Calculated properties

At the transition-state theory with Eckart tunneling on ωB97M-V//ωB97X-D3(BJ) level, the gas-phase ligand exchange NiCl2 + Si(CH3)3(N(CH3)2) → Ni(N(CH3)2)Cl + SiCl(CH3)3 (remark: not checked against measurements; the pair may be trapped as a complex) shows a base-10 logarithm of the high-pressure-limit probability of reaction per collision at 100 °C of -9.9, a base-10 logarithm of the high-pressure-limit probability of reaction per collision at 200 °C of -9.1, a base-10 logarithm of the high-pressure-limit probability of reaction per collision at 300 °C of -8.5 and a base-10 logarithm of the high-pressure-limit probability of reaction per collision at 400 °C of -8.0.
According to DD-PBE0 on HSE06 geometries, interstitial hydrogen adjacent to a titanium dopant on an aluminum site in wurtzite aluminum nitride (charge -2, spin 1, about Cs symmetry, nucleus: Al with 4 N at 1.85 to 1.90 Å, 3.13 Å from the atom with the most spin) has a ²⁷Al CQ of -3.46 MHz and a Voronoi spin population of the atom of 0.008 electrons.